According to MEAM (force field), MnFe2Ni in I4/mmm has a lowest optical phonon at the zone centre (negative if imaginary) of 169.8 cm⁻¹.
In the lab, unstrained LaNbO4 (fergusonite, C2/c) shows a refractive index of 2.077 (single crystal, least principal value). According to GGA-PBEsol, scheelite lanthanum niobate (+1.6% biaxial strain in the (001) plane) has a lowest optical phonon at the zone centre (negative if imaginary) of 90.78 cm⁻¹, a mean electronic relative permittivity of 4.743, a long-wavelength refractive index (mean over directions) of 2.178 and a birefringence (extraordinary less ordinary index) of -0.061.
According to GGA-PBEsol, NiCo2In3 intermetallic in P4/mmm, tetragonal has a lowest optical phonon at the zone centre (negative if imaginary) of 90.98 cm⁻¹.
According to HSE, Ni3Sn intermetallic in P63/mmc, hexagonal (+0.8% biaxial strain in the (10-10) plane) has a lowest optical phonon at the zone centre (negative if imaginary) of 100.3 cm⁻¹.
According to r²SCAN, AgTlS in Pnma has a lowest optical phonon at the zone centre (negative if imaginary) of 24.47 cm⁻¹.
At the GGA-PBEsol level, MoWGe2Si2 in C2/m shows a lowest optical phonon at the zone centre (negative if imaginary) of 133.4 cm⁻¹, an electron-phonon coupling constant λ of 0.123 and an electrons' mean free path at 300 K of 23.27 nm.
At the HSE level, francium indium telluride (FrInTe2) in P63/mmc, hexagonal (on the lattice of FrLuTe2) shows a lowest optical phonon at the zone centre (negative if imaginary) of 22.51 cm⁻¹.
According to r2SCAN+rVV10, ZrSnSe3Te in P3m1 (on the lattice of ZrPtSe3Te) has a lowest optical phonon at the zone centre (negative if imaginary) of 34.28 cm⁻¹.
At the r²SCAN level, Hf3TiPd2 in P4mm (-0.8% biaxial strain in the (001) plane) shows a lowest optical phonon at the zone centre (negative if imaginary) of 62.26 cm⁻¹.
At the r²SCAN level, Cu2SnS3 in Cc (+1% uniaxial strain along [001]) shows a lowest optical phonon at the zone centre (negative if imaginary) of 58.32 cm⁻¹.
At the GGA-PBEsol level, ZrNbCSn in P-3m1, trigonal shows a lowest optical phonon at the zone centre (negative if imaginary) of 74.33 cm⁻¹, a resistivity from phonons at 300 K (in the basal plane) of 15.58 μΩ cm, a resistivity from phonons at 300 K (along c) of 59.95 μΩ cm, an electron-phonon coupling constant λ of 0.393 and an electrons' mean free path at 300 K of 8.195 nm.
According to GAM, ZrCuIn intermetallic in F-43m, cubic (on the lattice of ZrAuIn) has a lowest optical phonon at the zone centre (negative if imaginary) of 142.0 cm⁻¹.
According to HSE, lonsdaleite silicon (+2% biaxial strain in the (11-20) plane, other dimensions held) has a lowest optical phonon at the zone centre (negative if imaginary) of 116.5 cm⁻¹.
According to GGA-PBEsol, MgTiRhIn intermetallic in F-43m, cubic (on the lattice of MgTiRhAl) has a lowest optical phonon at the zone centre (negative if imaginary) of 194.9 cm⁻¹, a mean electronic relative permittivity of 22.80, a long-wavelength refractive index (mean over directions) of 4.775 and a birefringence (extraordinary less ordinary index) of 0.000.
At the PET-OMat-S (machine-learned potential) level, MgCd3SeTe3 in R3m, rhombohedral (+3.6% shear strain between [11-20] and [0001]) shows a lowest optical phonon at the zone centre (negative if imaginary) of 23.36 cm⁻¹.
According to r²SCAN, IrNiSn4 intermetallic in R-3m, rhombohedral has a lowest optical phonon at the zone centre (negative if imaginary) of 65.64 cm⁻¹.
At the GGA-PBEsol level, Pt4SiP in R-3m, rhombohedral shows a lowest optical phonon at the zone centre (negative if imaginary) of 87.64 cm⁻¹.
At the PET-OMAD-S (machine-learned potential) level, Ag3AlB8 in P6/mmm shows a lowest optical phonon at the zone centre (negative if imaginary) of -82.07 cm⁻¹.
At the AM05 level, zinc peroxide in Pa-3, cubic (+1% biaxial strain in the (001) plane) shows a lowest optical phonon at the zone centre (negative if imaginary) of 112.9 cm⁻¹.
According to r²SCAN, sodium thorium arsenide (Na2ThAs2) in P-3m1, trigonal (-1.2% biaxial strain in the (11-20) plane) has a lowest optical phonon at the zone centre (negative if imaginary) of 104.2 cm⁻¹.
At the GGA-PBEsol level, HgCd6SeTe6 in R3m, rhombohedral shows a lowest optical phonon at the zone centre (negative if imaginary) of 15.22 cm⁻¹, a mean lattice thermal conductivity at 300 K of 2.237 W/(m K), a lattice thermal conductivity across the c axis at 300 K of 2.362 W/(m K), a lattice thermal conductivity along the c axis at 300 K of 1.988 W/(m K) and a mean lattice thermal conductivity at 300 K with a single isotope of each element of 2.259 W/(m K).
At the HSE level, cobalt palladium silicide (CoPd3Si8) in Pm-3m, cubic shows a lowest optical phonon at the zone centre (negative if imaginary) of 105.2 cm⁻¹.
According to GGA-PBEsol, hafnium vanadium sulfide (HfV2S4) in Imma, orthorhombic has a lowest optical phonon at the zone centre (negative if imaginary) of -77.07 cm⁻¹.
At the r²SCAN level, indium nitride in P-6m2, hexagonal shows a lowest optical phonon at the zone centre (negative if imaginary) of 196.3 cm⁻¹.
According to GGA-PBEsol, MgLuCu2 intermetallic in Fm-3m, cubic has a lowest optical phonon at the zone centre (negative if imaginary) of 95.06 cm⁻¹.
At the SevenNet-0 (machine-learned potential) level, CaGaAsO in P63mc shows a lowest optical phonon at the zone centre (negative if imaginary) of 46.79 cm⁻¹.
At the r²SCAN level, Cd2Sn2AsP3 in C2 shows a lowest optical phonon at the zone centre (negative if imaginary) of 54.74 cm⁻¹.
According to HSE12, scandium aluminum nitride (Sc3AlN) in P63/mmc, hexagonal has a lowest optical phonon at the zone centre (negative if imaginary) of 126.9 cm⁻¹.
At the BEEF-vdW level, RuPt3 intermetallic in Cmmm, orthorhombic shows a lowest optical phonon at the zone centre (negative if imaginary) of 75.85 cm⁻¹.
According to r²SCAN, chalcopyrite BeSiN2 in I-42d (at 2.5 GPa) has a lowest optical phonon at the zone centre (negative if imaginary) of 457.8 cm⁻¹, a mean lattice thermal conductivity at 300 K of 183.3 W/(m K), a lattice thermal conductivity across the c axis at 300 K of 172.5 W/(m K), a lattice thermal conductivity along the c axis at 300 K of 204.9 W/(m K) and a mean lattice thermal conductivity at 300 K with a single isotope of each element of 192.1 W/(m K).
At the r²SCAN level, copper aluminum gallium sulfide (Cu4AlGaS6) in Cm, monoclinic (+2.4% biaxial strain in the (001) plane, other dimensions held) shows a lowest optical phonon at the zone centre (negative if imaginary) of 71.48 cm⁻¹.
At the r²SCAN level, rubidium sodium zinc phosphide (RbNaZn2P2) in P4mm, tetragonal shows a lowest optical phonon at the zone centre (negative if imaginary) of 76.37 cm⁻¹.